Computed values

compound; space group; method; density [g/cm³]; energy above competing phases [meV/atom]; cohesive energy [eV/atom]
ZrCa2F8; P-421c, No. 114; r2SCAN; 3.59; 34; 5.68